First-principles data

Formula & Space group & Functional & Remark & Result \\
\hline
PtSi$_2$Y$_2$ & P4/mbm, #127 & r²SCAN & - & states at the Fermi level 0.34 per eV per atom \\
Ca2AuZn & Amm2 & r²SCAN & metallic, and in good metals electrons carry most of the heat & bulk over shear modulus 2.53; longitudinal sound speed 3.45 km/s; transverse sound speed 1.75 km/s; mean sound speed 1.97 km/s; Debye temperature 199 K; minimum lattice thermal conductivity 0.45 W/(m K) \\
La4PdTe3 & P2/c & r2SCAN+rVV10 & - & mean Bader basin volume (La) 24.5 Å³; mean Bader basin volume (Pd) 36.2 Å³; mean Bader basin volume (Te) 42.2 Å³ \\
As$_2$H$_3$O$_8$Rb$_3$ & P1, #1 & HSE & - & calculated band gap 5.79 eV \\
Rb2PaUSe4 & P2/m & r2SCAN+rVV10 & - & volume 30.9 Å³/atom \\
Sr2Pd3 & Cmce & r²SCAN & - & plasma frequency 2.95 eV; rms Fermi velocity 6.04 ×10⁵ m/s; resistivity times mean free path 35.2 ×10⁻¹⁶ Ω m²; lowest plasma frequency 2.59 eV; highest plasma frequency 3.31 eV; resistivity times mean free path along best axis 29.1 ×10⁻¹⁶ Ω m² \\
Ni$_4$RuSc$_5$ & P4/mmm, #123 & r²SCAN & - & calculated band gap 0.00 eV \\
La2GeB2O8 & Pbcn & r²SCAN & - & r2SCAN gap without the coupling 5.30 eV \\